Simulation summary

r²SCAN run on FeNb2B2 (No. 65) finished: ħω_p (intraband, unscreened) = 3.37 eV, minimum unscreened plasma energy over polarizations = 3.00 eV, lowest plasmon excitation energy = 21.86 eV, solar absorptivity of the opaque material = 45 %, daylight transmittance of a 10 nm film = 21 %, energy width ΔE of the hyperbolic window = 0.00 eV
r²SCAN run on MgScSb (No. 129) finished: ħω_p (intraband, unscreened) = 2.80 eV, minimum unscreened plasma energy over polarizations = 1.81 eV, lowest plasmon excitation energy = 14.31 eV, solar absorptivity of the opaque material = 60 %, daylight transmittance of a 10 nm film = 26 %, energy width ΔE of the hyperbolic window = 0.00 eV
r²SCAN run on ZnCuMg2 (No. 123) finished: ħω_p (intraband, unscreened) = 8.13 eV, lowest plasmon excitation energy = 12.39 eV, −ε′/ε″ (633 nm) = 2.2, solar absorptivity of the opaque material = 16 %, daylight transmittance of a 10 nm film = 21 %, energy width ΔE of the hyperbolic window = 0.00 eV
r²SCAN run on LaPtSi2 (Cmcm) finished: ħω_p (intraband, unscreened) = 4.55 eV, minimum unscreened plasma energy over polarizations = 3.35 eV, lowest plasmon excitation energy = 15.60 eV, solar absorptivity of the opaque material = 45 %, daylight transmittance of a 10 nm film = 30 %, energy width ΔE of the hyperbolic window = 0.00 eV
r²SCAN run on zeta′-SnAu5 finished: ħω_p (intraband, unscreened) = 6.63 eV, minimum unscreened plasma energy over polarizations = 6.03 eV, −ε′/ε″ (633 nm) = 1.3, solar absorptivity of the opaque material = 26 %, daylight transmittance of a 10 nm film = 29 %, energy width ΔE of the hyperbolic window = 0.00 eV
r²SCAN run on Pt4La3As4 (No. 71) finished: ħω_p (intraband, unscreened) = 2.76 eV, minimum unscreened plasma energy over polarizations = 2.35 eV, lowest plasmon excitation energy = 13.07 eV, solar absorptivity of the opaque material = 53 %, daylight transmittance of a 10 nm film = 35 %, energy width ΔE of the hyperbolic window = 0.00 eV
r²SCAN run on Pd9Y2La (No. 166) finished: ħω_p (intraband, unscreened) = 3.01 eV, minimum unscreened plasma energy over polarizations = 2.66 eV, lowest plasmon excitation energy = 9.20 eV, −ε′/ε″ (633 nm) = 0.10, solar absorptivity of the opaque material = 41 %, daylight transmittance of a 10 nm film = 21 %
r²SCAN run on IrWB4 (No. 187) finished: ħω_p (intraband, unscreened) = 4.82 eV, minimum unscreened plasma energy over polarizations = 3.61 eV, solar absorptivity of the opaque material = 52 %, daylight transmittance of a 10 nm film = 30 %, energy width ΔE of the hyperbolic window = 0.00 eV, mean ε2 over 800–2500 nm (interband only, no Drude term) = 25
r²SCAN run on Al4GaPd3Sr2 (No. 115) finished: ħω_p (intraband, unscreened) = 4.73 eV, minimum unscreened plasma energy over polarizations = 3.29 eV, lowest plasmon excitation energy = 12.45 eV, −ε′/ε″ (633 nm) = 0.77, solar absorptivity of the opaque material = 30 %, daylight transmittance of a 10 nm film = 31 %
r²SCAN run on NiFeV2 (No. 123) finished: ħω_p (intraband, unscreened) = 5.07 eV, minimum unscreened plasma energy over polarizations = 4.91 eV, lowest plasmon excitation energy = 15.45 eV, solar absorptivity of the opaque material = 40 %, daylight transmittance of a 10 nm film = 22 %, energy width ΔE of the hyperbolic window = 0.00 eV
r²SCAN run on WMo (P4/nmm) finished: ħω_p (intraband, unscreened) = 7.42 eV, lowest plasmon excitation energy = 10.79 eV, solar absorptivity of the opaque material = 36 %, daylight transmittance of a 10 nm film = 15 %, energy width ΔE of the hyperbolic window = 0.00 eV, mean ε2 over 800–2500 nm (interband only, no Drude term) = 22
r²SCAN run on ZnPd3La2P4 (No. 115) finished: ħω_p (intraband, unscreened) = 3.01 eV, minimum unscreened plasma energy over polarizations = 2.27 eV, lowest plasmon excitation energy = 15.72 eV, solar absorptivity of the opaque material = 49 %, daylight transmittance of a 10 nm film = 30 %, energy width ΔE of the hyperbolic window = 0.00 eV
r²SCAN run on AlAu4Ag3 (No. 123) finished: ħω_p (intraband, unscreened) = 7.39 eV, minimum unscreened plasma energy over polarizations = 6.96 eV, −ε′/ε″ (633 nm) = 1.8, solar absorptivity of the opaque material = 18 %, daylight transmittance of a 10 nm film = 35 %, energy width ΔE of the hyperbolic window = 0.00 eV
r2SCAN+rVV10 run on LaCaBa2Se4 (No. 10) finished: ħω_p (intraband, unscreened) = 3.04 eV, minimum unscreened plasma energy over polarizations = 2.87 eV, lowest plasmon excitation energy = 1.28 eV, transparency window width above the plasmon energy = 1.97 eV, solar absorptivity of the opaque material = 73 %, daylight transmittance of a 10 nm film = 93 %
r²SCAN run on AlPd2Mg3Y3 (No. 189) finished: ħω_p (intraband, unscreened) = 3.82 eV, minimum unscreened plasma energy over polarizations = 2.66 eV, lowest plasmon excitation energy = 12.05 eV, −ε′/ε″ (633 nm) = 0.40, solar absorptivity of the opaque material = 35 %, daylight transmittance of a 10 nm film = 27 %
r²SCAN run on YMgAl4 (Immm) finished: ħω_p (intraband, unscreened) = 4.72 eV, minimum unscreened plasma energy over polarizations = 3.98 eV, lowest plasmon excitation energy = 14.15 eV, −ε′/ε″ (633 nm) = 0.21, solar absorptivity of the opaque material = 35 %, daylight transmittance of a 10 nm film = 13 %
r²SCAN run on MgLaGe (No. 129) finished: ħω_p (intraband, unscreened) = 2.04 eV, minimum unscreened plasma energy over polarizations = 1.98 eV, lowest plasmon excitation energy = 13.21 eV, solar absorptivity of the opaque material = 52 %, daylight transmittance of a 10 nm film = 18 %, energy width ΔE of the hyperbolic window = 0.00 eV
r²SCAN run on RuV7 (No. 229) finished: ħω_p (intraband, unscreened) = 6.03 eV, lowest plasmon excitation energy = 10.65 eV, solar absorptivity of the opaque material = 35 %, daylight transmittance of a 10 nm film = 15 %, mean ε2 over 800–2500 nm (interband only, no Drude term) = 34
r²SCAN run on SnGaAu2Ca (No. 129) finished: ħω_p (intraband, unscreened) = 5.62 eV, minimum unscreened plasma energy over polarizations = 3.79 eV, lowest plasmon excitation energy = 12.25 eV, −ε′/ε″ (633 nm) = 0.63, solar absorptivity of the opaque material = 32 %, daylight transmittance of a 10 nm film = 32 %
r²SCAN run on Pd5IrSc6 (No. 65) finished: ħω_p (intraband, unscreened) = 5.61 eV, minimum unscreened plasma energy over polarizations = 5.44 eV, lowest plasmon excitation energy = 10.93 eV, −ε′/ε″ (633 nm) = 0.70, solar absorptivity of the opaque material = 38 %, daylight transmittance of a 10 nm film = 54 %
r²SCAN run on In5MgY6 (No. 65) finished: ħω_p (intraband, unscreened) = 2.88 eV, minimum unscreened plasma energy over polarizations = 2.56 eV, lowest plasmon excitation energy = 12.36 eV, −ε′/ε″ (633 nm) = 0.13, solar absorptivity of the opaque material = 42 %, daylight transmittance of a 10 nm film = 20 %
r²SCAN run on Ga5Au2Mg4 (No. 10) finished: ħω_p (intraband, unscreened) = 6.42 eV, minimum unscreened plasma energy over polarizations = 5.50 eV, lowest plasmon excitation energy = 11.81 eV, −ε′/ε″ (633 nm) = 1.2, solar absorptivity of the opaque material = 19 %, daylight transmittance of a 10 nm film = 17 %
r2SCAN+rVV10 run on NiSrSb (No. 187) finished: ħω_p (intraband, unscreened) = 4.16 eV, minimum unscreened plasma energy over polarizations = 1.90 eV, lowest plasmon excitation energy = 12.26 eV, onset of interband transitions = 0.46 eV, solar absorptivity of the opaque material = 52 %, daylight transmittance of a 10 nm film = 51 %
r²SCAN run on InRh5Ta4 (No. 123) finished: ħω_p (intraband, unscreened) = 5.92 eV, minimum unscreened plasma energy over polarizations = 5.41 eV, lowest plasmon excitation energy = 14.23 eV, solar absorptivity of the opaque material = 38 %, daylight transmittance of a 10 nm film = 17 %, energy width ΔE of the hyperbolic window = 0.00 eV
r²SCAN run on L12 In3Sc finished: ħω_p (intraband, unscreened) = 6.19 eV, lowest plasmon excitation energy = 12.25 eV, −ε′/ε″ (633 nm) = 0.59, solar absorptivity of the opaque material = 31 %, daylight transmittance of a 10 nm film = 18 %, mean ε2 over 800–2500 nm (interband only, no Drude term) = 35
r²SCAN run on Mg2Pt4ZnSi3 (P-4m2) finished: ħω_p (intraband, unscreened) = 4.44 eV, minimum unscreened plasma energy over polarizations = 3.89 eV, lowest plasmon excitation energy = 19.03 eV, −ε′/ε″ (633 nm) = 0.46, solar absorptivity of the opaque material = 35 %, daylight transmittance of a 10 nm film = 27 %
r²SCAN run on Y4Pd12Al (Im-3m) finished: ħω_p (intraband, unscreened) = 3.27 eV, lowest plasmon excitation energy = 10.06 eV, solar absorptivity of the opaque material = 44 %, daylight transmittance of a 10 nm film = 17 %, mean ε2 over 800–2500 nm (interband only, no Drude term) = 25
r²SCAN run on Zn4Cu3Pt2 (No. 12) finished: ħω_p (intraband, unscreened) = 6.92 eV, minimum unscreened plasma energy over polarizations = 5.88 eV, lowest plasmon excitation energy = 14.86 eV, −ε′/ε″ (633 nm) = 1.6, solar absorptivity of the opaque material = 26 %, daylight transmittance of a 10 nm film = 39 %
r²SCAN run on NbTi2Zr (No. 51) finished: ħω_p (intraband, unscreened) = 3.44 eV, minimum unscreened plasma energy over polarizations = 2.60 eV, lowest plasmon excitation energy = 9.66 eV, −ε′/ε″ (633 nm) = 0.25, solar absorptivity of the opaque material = 36 %, daylight transmittance of a 10 nm film = 20 %
r²SCAN run on Zr8CO3 (No. 12) finished: ħω_p (intraband, unscreened) = 2.74 eV, minimum unscreened plasma energy over polarizations = 2.29 eV, lowest plasmon excitation energy = 16.56 eV, solar absorptivity of the opaque material = 49 %, daylight transmittance of a 10 nm film = 29 %, energy width ΔE of the hyperbolic window = 0.00 eV
r²SCAN run on AgPd4Y5 (No. 123) finished: ħω_p (intraband, unscreened) = 5.57 eV, lowest plasmon excitation energy = 11.10 eV, −ε′/ε″ (633 nm) = 0.71, solar absorptivity of the opaque material = 39 %, daylight transmittance of a 10 nm film = 51 %, energy width ΔE of the hyperbolic window = 0.00 eV
r²SCAN run on scandium trialuminide (ScAl3) (No. 166) finished: ħω_p (intraband, unscreened) = 4.17 eV, minimum unscreened plasma energy over polarizations = 3.82 eV, lowest plasmon excitation energy = 15.56 eV, solar absorptivity of the opaque material = 38 %, daylight transmittance of a 10 nm film = 15 %, energy width ΔE of the hyperbolic window = 0.00 eV